Crystal	Space group	System	Method	Energy of substitution [eV]
ZrCuSn	P-6m2	Pb substituting for Sn, 1 in 12	r²SCAN	0.8